DFT results

Calculations on GaSiO3 (P-31m, trigonal) with full matrix elements in PBEsol, on HSE06's bands yield an electron mobility calculated with full electron–phonon matrix elements of 170 cm²/Vs.
With r2SCAN+rVV10, we obtain for Cd2AsI (Pna21, orthorhombic) an average volume per atom of 33 Å³ per atom.
With r2SCAN+U, we obtain for Li2Mn3(BO3)3 (P1, triclinic) a D_calc of 3.34 g/cm3 and an energy above the convex hull of competing phases of 65 meV per atom.
With linear response in r2SCAN, we obtain for Ho2Ga3Si (P6/mmm, hexagonal) (spin-orbit: if heavy) a λ of 0.48.
Calculations on TmCuO2 (R-3m, rhombohedral) with r²SCAN yield a largest eigenvalue of κ_lat (r2SCAN, phonon BTE, T = 300 K) of 24.26 W m-1 K-1 and a r2SCAN isotope effect P = (κ_pure − κ_nat)/κ_nat on the lattice thermal conductivity at 300 K of 1.05 %.
With AMSET without the carriers' screening of phonons (r2SCAN's bands fitted to HSE06's, with spin-orbit coupling), we obtain for CuAlTe2 (I-42d) (temperature: 900, bands: hse06, carriers: electrons, doping: 19) a polar optical phonon scattering rate of electrons in the pure crystal at 900 K of 72.1 per ps and a thermoelectric power from AMSET for 10¹⁹ electrons/cm³ at 900 K of -491 uV/K.
With r²SCAN, we obtain for AgBS2 (I-42d, tetragonal) a calculated VBM–CBM gap of 2.4 eV.
Calculations on ZnGa2GeN4 (Pmn21) with r²SCAN yield an ε_∞ (r2SCAN) of 5.49.
Calculations on V6O11 (P-1, triclinic) with r2SCAN+rVV10 yield a D_calc of 4.76 g/cm3, an energy above the convex hull of competing phases of 0 meV per atom, a cohesive energy of the solid of 6.30 eV per atom and a N(E_F) of 0.28 per eV per atom.
Calculations on MgCd2Se2S (Cmc21, orthorhombic) (bands: hse06, direction: fastest, kelvin: 300, field: 100, length: 50, alpha: 1.4) with ensemble Monte Carlo (on r2SCAN's valleys corrected by HSE06, with an input set by hand) (remark: with an input chosen by hand) yield a peak electron drift velocity of 1.61 10⁷ cm/s, a field strength at which the electron drift velocity rises to 90% of its maximum of 50 kV/cm, a field E_p at the maximum of the electron velocity-field characteristic of 70 kV/cm, a drop in electron drift velocity from its peak to its value at twice the peak field of 29 %, an electron drift velocity v_d at E = 100 kV/cm of 1.44 10⁷ cm/s and a mean electron energy ⟨E⟩ (F = 100 kV/cm) of 0.627 eV.
With r2SCAN+U, we obtain for Ca2VO3 (P-3m1, trigonal) an average volume per atom of 12 Å³ per atom.
With r2SCAN+DMFT at 600 K, paramagnetic, we obtain for kagome-staircase Mn3V2O8 (double counting: following, kelvin: 600) a calculated paramagnetic-phase band gap from dynamical mean-field theory of 2.2 eV, a maximum persistent local magnetic moment along one axis in the paramagnetic state (DMFT) of 4.77 Bohr magnetons and a maximum DMFT instantaneous local moment √⟨m_z²⟩ of 4.80 Bohr magnetons.
With r²SCAN, we obtain for the (100) facet of Hf3InN (Pm-3m, cubic) a specific surface energy of 1.5 J/m2.
Calculations on Ca2Cu3O5 (Cmmm, orthorhombic) with r2SCAN+U (remark: without scattering by spins) yield a κ_L along a at 300 K (BTE, r2SCAN+U) of 7.86 W m-1 K-1, a lattice thermal conductivity along the b axis at 300 K (BTE, r2SCAN+U) of 5.84 W m-1 K-1, a κ_ph ∥ c (300 K, BTE, r2SCAN with Hubbard U) of 5.26 W m-1 K-1, a maximum directional κ_L at 300 K from the r2SCAN+U phonon Boltzmann transport equation of 7.86 W m-1 K-1 and an average lattice thermal conductivity of the isotopically pure crystal at 300 K (BTE, r2SCAN+U) of 6.36 W m-1 K-1.
Calculations on CsPrHgTe3 (Cmcm) with r2SCAN+rVV10 (remark: 4f moments left out) yield a magnetic moment per atom of 0.0 μ_B/atom.
Calculations on Sc5SbTe4 (I4/m, tetragonal) (gap: HSE06, wavelength: 277, period: 76, width: 23, height: 114) with r2SCAN+rVV10, with independent particles yield a Re(ñ) of the film at 277 nm of 2.49 and a film extinction coefficient at 277 nm of 1.90.
With r2SCAN+U, we obtain for 9R-BaMnO3 a shear modulus of 68 GPa and a Young's modulus of 170 GPa.
With r2SCAN+DMFT at 600 K with a fixed double counting, we obtain for Mn2Ge (Fmmm) (double counting: fixed, bands: r2scan, kelvin: 600, wavelength: 5000) a PM-phase bandgap E_g in the DMFT calculation of optical spectra of 0.0 eV, a reflectivity at 5000 nm (DMFT) of 81 %, a DMFT absorption coefficient at 5000 nm of 23.6 per μm, an optical spectral weight ratio SW_DMFT/SW_band (0.5 eV cutoff) of 63 %, a DMFT solar absorptance of a flat surface of 41.3 % and a DMFT-calculated visible light transmission (VLT) through a 10 nm metal layer of 23 %.
Calculations on TiGa2 (I41/amd) with linear response in r2SCAN yield a λ of 0.22.
Calculations on Ca2TmSbO6 (R-3) with HSE06 yield a formation enthalpy of -2.8 eV per atom.
Calculations on Ho4MgS7 (Cm, monoclinic) with r2SCAN+rVV10 yield a shear modulus of 43 GPa and a Young's modulus of 110 GPa.
With strained cells' stresses (r2SCAN), we obtain for CdZn4Te5 (I-4, tetragonal) (temperature: 600, bands: hse06, carriers: electrons, doping: 19) a longitudinal elastic constant supplied to AMSET of 77 GPa.
With r2SCAN+rVV10, we obtain for Ba2CaWO6 (I4/m, tetragonal) a D_calc of 6.73 g/cm3, an energy above the convex hull of competing phases of -71 meV per atom and a cohesive energy of the solid of 6.35 eV per atom.
Calculations on forsterite (Mg2SiO4) (Pnma, orthorhombic) with r²SCAN yield a mean free path above which phonons carry half of the heat at 300 K (Boltzmann transport, r²SCAN) of 29.7 nm and a 4ph scattering rate Γ_4ph normalised by the total rate for heat-carrying modes at 300 K (BTE with r2SCAN force constants) of 4.0 %.